Co3NiSi8 in I4/mmm, biaxial ε_∥ = +1%, (001) plane / PBEsol / DOS near E_F (about ±0.4 eV) 0.275 states/eV per atom
Pt4Bi7Sb in R3 / PET-OMat-S (machine-learned potential) / formation energy from the elements -0.22 eV per atom